DFT results

Task: estimate the r2SCAN+U result for Li2CoSiO4 [Pna2_1].
Answer: B/G 2.06, longitudinal sound velocity 6.92 km s⁻¹, S-wave velocity VS 3.76 km s⁻¹, mean sound velocity vm 4.19 km s⁻¹, characteristic Debye temperature Θ 574 K and minimum lattice thermal conductivity κ_min 1.7 W/m-K

Q: What does DFT-r2SCAN give for FeCo4Ge [C2/m] (remark: metallic, and in good metals electrons carry most of the heat)?
A: The B/G is 2.06, the longitudinal sound velocity is 5.86 km s⁻¹, the S-wave velocity VS is 3.18 km s⁻¹, the mean sound velocity vm is 3.55 km s⁻¹, the characteristic Debye temperature Θ is 468 K and the minimum lattice thermal conductivity κ_min is 1.3 W/m-K.

Task: estimate the DFT-r2SCAN result for Sc2Se3 [Fddd].
Answer: B/G 1.46, longitudinal sound velocity 4.70 km s⁻¹, S-wave velocity VS 2.81 km s⁻¹, mean sound velocity vm 3.11 km s⁻¹, characteristic Debye temperature Θ 320 K and minimum lattice thermal conductivity κ_min 0.69 W/m-K

Q: What does DFT-r2SCAN give for NbCo2Zn [P4/mmm] (remark: metallic, and in good metals electrons carry most of the heat)?
A: The B/G is 2.14, the longitudinal sound velocity is 5.59 km s⁻¹, the S-wave velocity VS is 3.00 km s⁻¹, the mean sound velocity vm is 3.35 km s⁻¹, the characteristic Debye temperature Θ is 422 K and the minimum lattice thermal conductivity κ_min is 1.2 W/m-K.